Calculated properties

crystal; symmetry; method; remark; absorption threshold for vertical transitions at α = 1 μm⁻¹ [eV]; calculated absorption edge offset above E_g [eV]; absorption threshold for vertical transitions at α = 10 μm⁻¹ [eV]; absorption coefficient at 589 nm from direct transitions [per μm]; maximum theoretical PV efficiency for a 0.5-micrometer-thick absorber (direct absorption only) [%]
YAc(CN2)3; R3; r2SCAN shifted to the HSE06 gap; -; 5.13; 0.18; 5.19; 0.00; 0.0
rhombohedral barium calcium zinc fluoride Ba₂CaZn₃F₁₂; #166; r2SCAN shifted to the HSE06 gap; -; 8.20; 1.40; 8.72; 0.00; 0.0
monoclinic C₈H₁₄Cu₂N₆O₅; #15; r2SCAN+rVV10 shifted to the HSE06 gap; -; 3.90; 0.02; 3.90; 0.00; 0.1
C13H16N4O7; P-1; r2SCAN+rVV10 shifted to the HSE06 gap; -; 4.56; 0.28; 4.92; 0.00; 0.0
trigonal actinium aluminum neptunium oxide AcAlNpO₆; #149; r2SCAN shifted to the HSE06 gap; -; 3.72; 0.14; 4.59; 0.00; 0.4
trigonal zinc platinum fluoride ZnPtF₆; #163; r2SCAN shifted to the HSE06 gap; -; 4.58; 0.25; 4.84; 0.00; 0.0
orthorhombic cesium sodium tin fluoride CsNaSnF₆; #60; r2SCAN shifted to the HSE06 gap; -; 8.15; 0.31; 8.56; 0.00; 0.0
trigonal CsCrSe₂O₈; #147; r2SCAN shifted to the HSE06 gap; -; 5.15; 0.33; 6.32; 0.00; 0.0
monoclinic Cs₆BrF₅; #12; r2SCAN+rVV10 shifted to the HSE06 gap; -; 6.41; 0.15; 7.23; 0.00; 0.0
trigonal cadmium manganese sulfide CdMnS₂; #156; r2SCAN shifted to the HSE06 gap; -; 2.90; 0.06; 3.66; 0.00; 5.6
tetragonal TbPrLi₂O₂Se₂; #99; r2SCAN shifted to the HSE06 gap; 4f levels left out; 4.36; 0.85; 4.52; 0.00; 0.2
monoclinic K₂Sb₂SO₄F₆; #14; r2SCAN shifted to the HSE06 gap; -; 5.82; 0.00; 6.07; 0.00; 0.0
rhombohedral PbNpP₂O₈; #148; r2SCAN shifted to the HSE06 gap; -; 4.17; 0.18; 5.85; 0.00; 0.0
monoclinic UO₁₀H₂S₂; #14; r2SCAN shifted to the HSE06 gap; -; 4.87; 0.03; 5.17; 0.00; 0.0
trigonal potassium lithium platinum fluoride K₃Li₂PtF₉; #164; r2SCAN shifted to the HSE06 gap; -; 5.04; 0.25; 5.68; 0.00; 0.0
tetragonal CaZrAs₂O₈; #119; r2SCAN shifted to the HSE06 gap; -; 6.13; 0.39; 6.43; 0.00; 0.0
hexagonal calcium titanium oxide Ca₂Ti₃O₈; #186; r2SCAN shifted to the HSE06 gap; -; 4.46; 0.29; 4.50; 0.00; 0.0
Ba3Sn2O7; I4/mmm; r2SCAN shifted to the HSE06 gap; -; 3.91; 0.37; 5.82; 0.00; 0.1
monoclinic C₃H₂Cl₃N₃; #14; r2SCAN+rVV10 shifted to the HSE06 gap; -; 4.72; 0.07; 4.82; 0.00; 0.0
C10H12Br6N4O; Fdd2; r2SCAN+rVV10 shifted to the HSE06 gap; -; 4.52; 0.01; 4.65; 0.00; 0.0
monoclinic thorium vanadium oxide ThV₂O₆; #12; r2SCAN+U shifted to the HSE06 gap; -; 2.89; 0.21; 2.98; 0.00; 5.5
K2S2O7; C2/c; r2SCAN shifted to the HSE06 gap; -; 8.54; 1.04; 9.23; 0.00; 0.0
triclinic C₁₁H₁₆N₃O₈P; #2; r2SCAN+rVV10 shifted to the HSE06 gap; -; 2.97; 0.00; 2.99; 0.00; 4.9
rhombohedral sodium silver lead chloride NaAgPb₂Cl₆; #146; r2SCAN shifted to the HSE06 gap + spin-orbit coupling; -; 3.72; 0.04; 4.27; 0.00; 0.4